| Compound | Symmetry | System | Theory | Remark | Result |
|---|---|---|---|---|---|
| ZrHf3Si4 (zirconium hafnium silicide) | Pm, #6 | on the lattice of ZrTi3Si4 | DFT-PBE | - | N(E) within ~0.2 eV of E_F 0.222 states/eV per atom |
| Sc2CO | R-3m, #166 | -0.8% biaxial strain in the (0001) plane | LDA (VWN) | - | N(E) within ~0.2 eV of E_F 0.093 states/eV per atom |
| SbTaSe4 | P-6m2, #187 | -3% biaxial strain in the (0001) plane | DFT (LDA) | - | N(E) within ~0.2 eV of E_F 0.660 states/eV per atom |
| LaAuGe (lanthanum gold germanide) | P63mc, #186 | - | DFT-PBEsol | doubtful | N(E) within ~0.2 eV of E_F 0.270 states/eV per atom |
| lutetium monosulfide | P63/mmc, #194 | - | DFT-PBEsol | - | N(E) within ~0.2 eV of E_F 0.587 states/eV per atom; average v_F 4.661 10⁵ m/s |
| selenium | Pmc21, #26 | at 4 GPa | PBE+D4 | doubtful | N(E) within ~0.2 eV of E_F 0.438 states/eV per atom; average v_F 12.66 10⁵ m/s; enthalpy difference with respect to the P3221 structure 46.32 meV atom⁻¹ |
| SnSTe | P-6m2 | - | PBE+D3(BJ) | - | N(E) within ~0.2 eV of E_F 0.427 states/eV per atom |
| Ti2NbTaSi4 | Pmmm | -0.8% biaxial strain in the (010) plane | WC | doubtful: the k-mesh, or the interpolation on it, may be too coarse | N(E) within ~0.2 eV of E_F 0.531 states/eV per atom |
| CsCl-type OsZr | - | - | revPBE | - | N(E) within ~0.2 eV of E_F 0.195 states/eV per atom; average v_F 9.060 10⁵ m/s |
| hcp magnesium metal | P63/mmc, #194 | - | RPBE | - | N(E) within ~0.2 eV of E_F 0.439 states/eV per atom; orientationally averaged unscreened plasma frequency 7.623 eV; ab-plane unscreened plasma frequency 7.437 eV; c-axis Drude plasma frequency 7.981 eV; orientation-averaged ρλ product 9.631 10⁻¹⁶ Ω m²; in-plane ρλ product 9.943 10⁻¹⁶ Ω m² |
| CoSBr | - | nanosheet | DFT (LDA) | doubtful | N(E) within ~0.2 eV of E_F 0.330 states/eV per atom |
| Ta2W2MoN5 | C2 | at 6 GPa | DFT-PBE | - | N(E) within ~0.2 eV of E_F 0.398 states/eV per atom |